According to r2SCAN+rVV10, one Xe atom in low-density non-crystalline SiO2 (single-cell bottleneck in a ring containing 8 silicon and 8 oxygen atoms, center-to-nearest-atom distance 2.7 Å in the pristine glass, closest approach 3.03 Å between Xe and O, evaluated at the transition state) (remark: the glass is a bond-switching model) has a Xe Bader charge of 0.04 e, a largest atomic displacement u_max (glass atoms only) of 0.33 Å and a deformation energy of the glass of 0.23 eV.